DD-RSH-CAM predicts that tetragonal Zn2SbBr [P-4m2, #115] has a calculated Eg^dir of 1.873 eV.